Computed values

[DFT-PBEsol] CoPtNi2Si4 [Amm2, No. 38], ordered Amm2 structure with 50% unlike-atom pairs (remark: doubtful: it relaxed to a cell whose proportions differ from the given one's by over 8%): average DOS within approximately ±0.4 eV of the Fermi level = 0.365 states/eV per atom, energy difference ΔE with respect to the I4mm arrangement having 100% dissimilar-atom pairs = -19.76 meV atom⁻¹
[DFT-r2SCAN] Ti3ZrIn2C2 [P-3m1, No. 164], keeping the Hf3ZrIn2C2 lattice: average DOS within approximately ±0.4 eV of the Fermi level = 0.377 states/eV per atom
[r2SCAN-L] WMo2O8 [P-3m1, No. 164], +3% equibiaxial strain in (001), other strain components zero: average DOS within approximately ±0.4 eV of the Fermi level = 0.319 states/eV per atom
[DFT-r2SCAN] CoAuCuBi3 [P-3m1, No. 164], (11-20)-plane biaxial strain: -1.6%: average DOS within approximately ±0.4 eV of the Fermi level = 0.595 states/eV per atom, ΔE vs. the undeformed cell = 4.297 meV atom⁻¹, mean in-plane stress σ∥ (positive = tensile) = -1.932 GPa